PET-OMat-S (machine-learned potential) predicts that Li3TaO4 (space group I-42m) has a lowest optical phonon at the zone centre (negative if imaginary) of 241.2 cm⁻¹.